Calculated properties

amorphous HfO$_2$ with 6.7 OH/nm², reaction O-[C5H13O2Si]* + Hf(NMe2)4 → O-Hf(NMe2)3* + [C5H13O2Si]NMe2* (Hf(NMe2)4 = tetrakis(dimethylamido)hafnium) at a full inhibitor layer of trimethoxy(propyl)silane (bound by Si(nPr)(OMe)3 + H* → SiC5H13O2* + CH4O; 2.5 per nm²), less one molecule per cell,, at a gas pressure of 10 Pa, in a 1.19 nm² simulation cell
functional: transition-state theory on rev-vdW-DF2//r²SCAN+rVV10
remark: not checked against measurements; a by-product's leaving isn't counted; from a constrained structure, not a true saddle; one patch of a glass that a learned potential made; other bonds change too; the product can fall back, so it assumes a further step that takes 1 s; the true top may be higher; with estimated vibrations
log10(r$_{net}$ / s⁻¹) per site at 150 °C, competing reactions neglected: -22.4
log10(r$_{net}$ / s⁻¹) per site at 250 °C, competing reactions neglected: -22.1
log10(r$_{net}$ / s⁻¹) per site at 350 °C, competing reactions neglected: -21.9

amorphous InGaZnO4, Ga atom (bonded to 5 O; 3.34 Å from the defect) at an O vacancy holding one H (charge +1; as H on metal; the missing O was bonded to 3 In and 1 Zn; nearest metals In at 2.1 Å, In at 2.3 Å, In at 2.4 Å, Zn at 2.4 Å and Zn at 3.0 Å)
functional: HSE06 on r²SCAN geometries
remark: such values missed their lab check; a learned potential made the glass
gallium-71 quadrupolar coupling C_Q: -22.5 MHz

O-covered Mo(110) (0.50 ML, threefold sites, 2×1), Cl atom (in Cl3Hf; bonded to Hf, and to 2 Mo of the surface) of the adsorbed product of the step HfCl4 → HfCl3* + Cl*, coverage = 0.89/nm2
functional: r²SCAN+rVV10
remark: the product may have lower forms
Cl–Hf bond length: 2.62 angstrom
shortest Cl–Mo bond length to the surface: 2.61 angstrom
maximum bond length r$_{max}$(Cl–Mo_surf): 2.86 angstrom
height relative to the topmost heavy atom of the surface before adsorption: 1.3 angstrom

WO$_2$Cl$_2$ on W(110)
functional: optB88-vdW//rev-vdW-DF2
remark: the same calculation in rev-vdW-DF2 missed its lab check; a pose with a barely broken bond is lower; some starts fell apart, so it may be short-lived
adsorption energy E$_{ads}$ (negative = bound): -4.08 eV
formation energy taking W(s), HCl(g), H$_2$O(g) and H$_2$(g) as the reference states: -5.23 eV

Fe on free-standing 1L h-BN with an H-passivated single-ring hexavacancy, one H on each of its 6 edge atoms
functional: RPBE on r²SCAN+rVV10 geometries
remark: the same calculation in r2SCAN+rVV10 missed its lab check
E$_{sheet}$ + E$_{free}$ atom − E$_{sheet}$+atom at the most stable site: 0.11 eV
energy change from an adatom on the pristine sheet to the most stable site: -0.26 eV

Gd-doped wurtzite GaN with Gd on 8.33% of cation sites, (0001) film, biaxial strain ε = -2%, one Ga$_{44}$Gd$_4$N$_{48}$ quasirandom cell, no domain walls
functional: r²SCAN+rVV10
clamped-ion term e33^(0): -0.97 C/m²
internal-strain contribution to the piezoelectric constant e33: 1.67 C/m²
clamped-ion elastic constant C33: 452 GPa

elementary step CCH$_2$CH$_2$C* + * → CCH$_2$CHC* + H* on Ir(211)
functional: RPBE//rev-vdW-DF2
remark: not checked against measurements
reaction energy at infinite separation of the adsorbed species: -0.04 eV

4H-SiC(0001), with one OH on each top Si atom, HfCl4 adsorbed, 0.98 nm² cell
functional: r²SCAN+rVV10
remark: not checked against measurements; on the hexagonally stacked one of this polytype's two terraces
energy of molecular adsorption, with negative values meaning bound: -1.12 eV

TiN(100) (bare) versus OH-terminated a-SiO$_2$ at 4.1 per nm², initial uptake of RuO4 after the inhibitor pyrrole (100 Pa; a full layer wherever it stays), precursor partial pressure 10 Pa
functional: transition-state theory on r²SCAN+rVV10 (no better than guessing on published processes)
remark: this method missed its lab check on sticking probabilities; first steps on ideal surfaces, not a film's selectivity; one patch of a glass that a learned potential made; the limits are for a further step that takes 1 s or no time; the slab has a lower form; this approach missed its lab check on selectivity; uptake on SiO2 is rough; uptake on TiN(100) may be too high
lower-bound log₁₀ uptake-rate ratio, TiN(100)/SiO$_2$, at 150 °C: 11.3
lower-bound log₁₀ uptake-rate ratio, TiN(100)/SiO$_2$, at 250 °C: 10.0
lower-bound log₁₀ uptake-rate ratio, TiN(100)/SiO$_2$, at 350 °C: 9.1
upper bound of the log10 uptake-rate ratio of TiN(100) to SiO$_2$ at 150 °C: 23.4
upper bound of the log10 uptake-rate ratio of TiN(100) to SiO$_2$ at 250 °C: 22.0
upper bound of the log10 uptake-rate ratio of TiN(100) to SiO$_2$ at 350 °C: 21.1

the aqueous cleavage of the Si-F bond of Si(OH)3-F by water (helped by H3PO4), 3 further explicit waters, etchant at 1 mol/L, associative path
functional: ωB97M-V/SMD//B3LYP-D4
remark: this method missed its lab check; the change with temperature is unreliable
overall free-energy barrier ΔG‡ (80 °C, largest climb from the reactants or any earlier minimum): 88.3 kJ mol⁻¹
log10 k (Eyring, per bond, k in s⁻¹, 80 °C, 1 M etchant): -0.2
overall free-energy barrier ΔG‡ (160 °C, largest climb from the reactants or any earlier minimum): 105.7 kJ mol⁻¹
log10 k (Eyring, per bond, k in s⁻¹, 160 °C, 1 M etchant): 0.2

monoclinic (P21/c) Hf0.5Zr0.5O2 with Ta on 3.12% of the cation sites and N on 1.56% of the anion sites, stress-free, one quasi-random Zr16Hf15TaO63N cell
functional: r2SCAN meta-GGA
orientationally averaged static dielectric constant, clamped cell: 19.1
lowest principal static dielectric constant at constant strain: 15.9
intermediate principal component of the static permittivity tensor (clamped): 19.7
highest principal static k value at fixed strain: 21.6

Au adatom at the Se surface of suspended single-layer Janus 2H-WSSe
functional: HSE06 hybrid DFT
remark: such values missed their lab check
(+/0) thermodynamic transition level above the valence band edge: 0.12 eV
(+/0) thermodynamic transition level below the conduction band edge: 2.11 eV
ε(+1/0) − E$_{vac}$: -5.69 eV
(0/-) thermodynamic transition level above the valence band edge: 1.75 eV
(0/-) thermodynamic transition level below the conduction band edge: 0.49 eV
ε(0/-1) − E$_{vac}$: -4.06 eV

gas-phase dissociative ionization e⁻ + Ti(NMe2)2(OH) → Ti(NMe2)(OH)⁺ + NMe2 + 2 e⁻
functional: B2GP-PLYP-D3(BJ)//ωB97X-D3(BJ)
remark: not checked against measurements
thermochemical reaction threshold ΔE(0 K): 9.71 eV

Ga-Zn-O in the amorphous phase (Ga:Zn at. ratio 2:1), Ga atom (bonded to 4 O; 3.91 Å from the defect) at interstitial H (charge -1; as H on metal; nearest metals Ga at 1.6 Å, Ga at 2.1 Å, Ga at 2.9 Å, Zn at 3.1 Å and Zn at 3.2 Å)
functional: HSE06 on r²SCAN geometries
remark: such values missed their lab check; a learned potential made the glass; usually not the lowest form at this charge; includes a lasting rearrangement of the glass; the sign means little, as η is near 1
gallium-71 quadrupolar coupling C_Q: 9.5 MHz

α-AlF$_3$(01$\bar{1}$2), 5c site, ligand transfer F* + SnCl4 → Cl* + SnFCl3, which hands Cl to a top Al atom (originally bonded to 5 F), 1.92 nm² supercell
functional: RPBE//r²SCAN+rVV10
remark: r2SCAN+rVV10 missed its lab check on barriers; no saddle was found; the ligand ends on another atom
E$_a$ from the adsorbed state: 0.52 eV

ordered Sc$_{0.125}$Al$_{0.875}$N (space group Cm), Ga replacing Sc (Ga$_{Sc}$), alloy with ordered site occupancies
functional: HSE06 hybrid DFT
remark: this charge state isn't settled
d$_{NN}$(Ga–N) at q = +1: 1.93 angstrom
distance of the Ga atom from the lattice site, charge +1: 0.06 angstrom
d$_{NN}$(Ga–N) at q = 0: 1.93 angstrom
distance of the Ga atom from the lattice site, charge 0: 0.06 angstrom

nickel-doped ZrO$_2$ in the polar Pca2_1 phase, Ni on 6.25% of cation sites with compensating V_O on 3.12% of O sites, zero stress, single Zr$_{30}$Ni$_2$O$_{62}$ SQS, homogeneous polarization switching via Pbcm, O ions crossing the cation planes
functional: DFT (PBEsol)
remark: the same calculation in r2SCAN+rVV10 missed its lab check; real films switch at far lower fields
forward intrinsic coercive field (maximum-slope estimate from the switching path): 23.6 MV/cm
intrinsic coercive field from max. dE/dP along the path, backward switching: 10.5 MV/cm

gas-phase reaction Ta(iPr)Cl4 → TaCl4 + iPr
functional: CCSD(T)//PBE0-D3(BJ)
BDE at 298 K: 205.4 kJ mol⁻¹

the reaction H2O* + Cl* → HCl* + OH* on Co/Si-terminated CoSi(100)
functional: harmonic transition-state theory on RPBE//rev-vdW-DF2
remark: only an estimate, as no saddle converged
log10(k$_f$/s⁻¹) at 200 °C, per site at unit coverages: 6.7
log10(k$_f$/s⁻¹) at 300 °C, per site at unit coverages: 7.6
log10(k$_f$/s⁻¹) at 400 °C, per site at unit coverages: 8.2
log10 k$_b$ (s⁻¹ per site, unit coverages) at 300 °C: 11.4

the gas-phase dissociative ionization e⁻ + C3H6 → CH3CCH2⁺ + H + 2 e⁻, parent molecule: propene
functional: PBE0-D3(BJ)//ωB97X-D3(BJ)
thermochemical reaction threshold ΔE(0 K): 11.90 eV

*SiFI → *SiF + *I on CoSi$_2$(111) (Si-terminated)
functional: RPBE//rev-vdW-DF2
intrinsic activation energy of the surface step, from the adsorbed reactant: 0.51 eV

gas-phase reaction Al(CH2CHCH2)I2 → AlI2 + CH2CHCH2
functional: a collision-limit estimate on ωB97M(2)//PBE0-D3(BJ) with Lindemann falloff
remark: not checked against measurements
log10 of the upper-bound rate coefficient in s⁻¹ (300 °C, 100 Pa N$_2$ buffer gas): -5.9

the gas-phase dissociative ionization e⁻ + SnCl3(OiPr) → SnCl3 + OiPr⁺ (rearranged) + 2 e⁻
functional: PBE0-D3(BJ)//ωB97X-D3(BJ)
remark: not checked against measurements
thermochemical reaction threshold ΔE(0 K): 8.61 eV

magnesium-doped Hf$_{0.5}$Zr$_{0.5}$O$_2$ in the polar Pca2_1 phase, Mg on 3.12% of cation sites with compensating V_O on 1.56% of O sites, (001) layer under equibiaxial strain of -1%, one Zr$_{16}$Hf$_{15}$MgO$_{63}$ special quasi-random cell, domain-wall-free switching through Pbcm with oxygen displaced across the cation layers
functional: r²SCAN+rVV10
remark: this method missed its lab check; real films switch at far lower fields
forward intrinsic coercive field (maximum-slope estimate from the switching path): 16.4 MV/cm
intrinsic coercive field from max. dE/dP along the path, backward switching: 16.4 MV/cm